Calculated properties

crystal  symmetry  system  theory  remark  result
HfZrAs₃Se  P4mm, No. 99  -  PET-OMat-S (machine-learned potential)  -  formation energy -0.89 eV/atom
ordered Sn₀.₅Si₀.₅O₂  P2, No. 3  -  r2SCAN meta-GGA  -  electron effective mass 0.48 m_e
RuCo₂Si₆  P-3m1, No. 164  -  DFT-LDA  doubtful: it includes the strain energy of another functional's geometry  formation energy -0.50 eV/atom
β-Ge3N4  P63/m  -0.75% biaxial strain in the (0001) plane  HSE06@PBE  -  computed smallest direct gap 3.764 eV
Ni₄AlAs₃  P-3m1, No. 164  P-3m1 order with 25% unlike pairs  r2SCAN meta-GGA  doubtful: it includes the strain energy of another functional's geometry  energy relative to the P-6m2 order -0.201 meV/atom
ordered W₀.₅Mo₀.₅N  P-6m2, No. 187  +2.4% shear strain between [1-100] and [0001]  DFT (PBEsol)  -  density of states within about 0.2 eV of the Fermi level 0.430 states/eV per atom; energy relative to the unstrained cell 5.491 meV/atom; shear stress 7.204 GPa
Ti₂VS₂Se₄  P3m1, No. 156  -0.75% uniaxial strain along [1-100]  PBE+D3(BJ)  -  magnetic moment 0.11 μB/atom
Ba₂TiZrO₆  P4/mmm, No. 123  -1% uniaxial strain along [100]  DFT (PBEsol)  -  electron effective mass 0.59 m_e